compound, space group, method, Bader charge on H [e]
Mg2IrH5, No. 129, r²SCAN, -0.43
K3ReH6, No. 225, r²SCAN, -0.55
NaRh2H7, No. 65, r²SCAN, -0.20
NaPdH3, No. 221, r²SCAN, -0.27
Ba2PtH6, No. 64, r²SCAN, -0.47
RhPd2H5, No. 156, r²SCAN, -0.13
NaRh2H6, No. 187, r²SCAN, -0.22
KTcAgH9, No. 187, r²SCAN, -0.25